We ran r²SCAN+rVV10 on the reaction Na-O + NH3 → Na-NH2 + H-O of one molecule with one Na-O bond in amorphous Na2Si2O5 (at one 2.27 Å bond picked for a low transition state, with the attacked Na bonded to 4 O, and the leaving O to 1 Si and 3 Na at angles of 88°, 120° and 139° to the bond) (remark: barely checked against measurements; a learned potential made the glass; other bonds change too; probably about 0.2 eV too low, to judge by coupled cluster on molecules; the search is unsure in glasses with a metal; includes a lasting rearrangement of the glass; a higher saddle may lie on the way) and found that its TS energy (relative to the isolated molecule and bare glass) is 0.34 eV.
We ran HISS on F interstitial defect in amorphous In<sub>2</sub>O<sub>3</sub> (site where it relaxes to a fluoride ion in the -1 charge state, d(F–In) = 2.30, 2.33, 2.35 Å, E<sub>F</sub> = E<sub>C</sub>, μ_F = ½E(F<sub>2</sub>)) (remark: a learned potential made the glass; not checked against measurements; one site in one model) and found that its formation energy in charge state -1 is -3.13 eV.
When 5-atom indium cluster on the (111) surface of iridium (most stable cluster geometry obtained, surface reaction not included) is calculated with r²SCAN+rVV10 (remark: this method missed its lab check), the energy released per atom when isolated adatoms aggregate into the cluster (positive if exothermic) is 0.09 eV, the cohesive energy per atom of the adsorbed cluster, including its bonding to the surface, vs. free atoms (positive = bound) is 3.75 eV and the energy required to break up into separate 3- and 2-atom clusters on the surface is 0.19 eV.
We ran PBE0-D3(BJ) on r²SCAN+rVV10 geometries on the reaction Ge-Se + HF → Ge-F + H-Se of one molecule with one Ge-Se bond in GeSe<sub>2</sub> glass (single typical site: bond length 2.41 Å, Ge under attack with 4 Se neighbors, departing Se with 2 Ge neighbors and a bond angle of 103°) (remark: not checked against measurements; a learned potential made the glass; includes a lasting rearrangement of the glass) and found that its energy of the pre-reaction complex relative to the gas-phase molecule and the bare glass is -0.20 eV.